1. Cs2Cd2SSe2 (C2/m): DFT-r2SCAN formation energy -1.11 eV per atom